| crystal | theory | remark | bond dissociation energy at 0 K [eV] |
|---|---|---|---|
| gas-phase dissociation GeMeF2 → GeF2 + CH3 | B2GP-PLYP-D3(BJ)//ωB97X-D3(BJ) | not checked against measurements | 0.99 |